DFT results

* Al (aluminium) (Fm-3m), (111) cleavage with H occupying interstitial sites on the fracture plane, H sheet density 14.52 nm⁻² (1 per primitive in-plane cell), no net charge, cleaved between atomic layers 2.30 Å apart, then relaxed with H on the surface: r2SCAN Bader charge of H -0.94 e, shortest H-Al distance 1.918 Å, height of H above the outermost host atom 1.01 Å